Calculated properties

clean Si(100)-p(2×2) buckled-dimer surface after addition of 13.5 H atoms per nm², recoil ejection of SiH3 from the surface, center-of-mass impulse on SiH3 along the outward normal, with its Si atom 0.90 Å below the highest atom and 1 Si-Si bond to the substrate, cell area 1.18 nm², T = 0 K | r2SCAN (remark: this method missed its lab check on differences between elements' cohesive energies) | energy cost of removing a neutral SiH3 group with both fragment and surface held rigid 2.94 eV